amorphous InGaZnO4 generated with a cooling rate of 270 K/ps, O atom (neighbours Ga at 1.85 Å (which has 4 O), In at 2.06 Å (5 O), In at 2.14 Å (6 O)), defect-free, quenched sample 5, 1 eV broadening, energy scale calibrated to ZnO's measured peak
functional: LAK with a full core hole on r²SCAN geometries
remark: not checked against measurements; a learned potential made the glass
O K-edge XAS peak cross-section (1st of 3 peaks): 0.88 Mb
O K-edge XAS intensity at the top of peak 2 of 3 (as a cross section): 0.92 Mb
O K-edge XANES intensity at the top of peak 3 of 3 (as a cross section): 0.38 Mb